Computed values

[HSE06] brownmillerite Al2Ca2O5: κ_ph at 300 K along the most thermally conductive direction, from the BTE at the HSE06 level = 5.62 W/(m·K)
[HSE06] double perovskite ScBa2SbO6: κ_ph at 300 K along the most thermally conductive direction, from the BTE at the HSE06 level = 8.33 W/(m·K)
[HSE06] Y2C3N6 (R-3c): κ_ph at 300 K along the most thermally conductive direction, from the BTE at the HSE06 level = 4.74 W/(m·K)
[HSE06] barium tin oxide (Ba4SnO6) (R-3c): κ_ph at 300 K along the most thermally conductive direction, from the BTE at the HSE06 level = 2.88 W/(m·K)